1. Er2 Ir1 Ru1 in Fm3̄m: DFT (r2SCAN) bulk modulus B0 143 GPa
2. Li2 Mg5 S6 in P4₂/nmc: DFT (r2SCAN) bulk modulus B0 55 GPa
3. Hf6 Ru1 Sb2 in P6̄2m: DFT (r2SCAN) bulk modulus B0 133 GPa
4. B6 Ni7 Ta8 in R3̄: DFT (r2SCAN) bulk modulus B0 229 GPa
5. Mg1 Pd2 in I4/mmm: DFT (r2SCAN) bulk modulus B0 126 GPa
6. N7 Na1 Si5 in P6₃mc: DFT (r2SCAN) bulk modulus B0 233 GPa
7. Rh2 Ti2 Y1 in I4/mmm: DFT (PBEsol) bulk modulus B0 145 GPa
8. B3 Sc1 Ta1 in Cmcm: DFT (r2SCAN) bulk modulus B0 241 GPa
9. Y3N2 in R-3m: r²SCAN+rVV10 bulk modulus B0 103 GPa
10. Cd1 O4 Pb1 Sr1 in Pmc2₁: DFT (r2SCAN) bulk modulus B0 121 GPa
11. SrCuAlSi2S7 in P31: DFT (r2SCAN) bulk modulus B0 34 GPa
12. B6 V5 in Cmmm: DFT (r2SCAN) bulk modulus B0 292 GPa
13. A15 Cr₃Si: DFT (r2SCAN) bulk modulus B0 147 GPa
14. Co1 Si3 Ta8 in P422: DFT (r2SCAN) bulk modulus B0 226 GPa
15. Be1 P2 Zn2 in I4₁/amd: DFT (r2SCAN) bulk modulus B0 86 GPa
16. L12 ErAl₃: DFT (r2SCAN) bulk modulus B0 86 GPa
17. Ti5Ga2N in I4/mmm: DFT (r2SCAN) bulk modulus B0 147 GPa
18. Al3 Hf3 N1 Nb2 in P6₃/mcm: DFT (r2SCAN) bulk modulus B0 155 GPa
19. Ga1 Hf2 N1 in P6₃/mmc: DFT (r2SCAN) bulk modulus B0 172 GPa
20. Y4HfC9 in I4/mmm: DFT (r2SCAN) bulk modulus B0 136 GPa
21. SO2 in Aea2: r²SCAN+rVV10 bulk modulus B0 12 GPa
22. Cd1 In5 O12 Sn2 in R3: DFT (r2SCAN) bulk modulus B0 165 GPa
23. B2 Nb1 Ti1 in Amm2: DFT (r2SCAN) bulk modulus B0 244 GPa
24. Re1 W1 Zr1 in Imma: DFT (r2SCAN) bulk modulus B0 245 GPa